BEEF-vdW gives Ga2InAgLa in Imm2, No. 44 a calculated band gap of 0.00 eV.